First-principles data

According to LDA, Sr4TeSeH4 in P2/m (remark: doubtful: it includes the strain energy of another functional's geometry) has a Sr2TeH2–Sr2SeH2 mixing energy (I4/mmm endmembers as reference) of 7.433 meV/atom.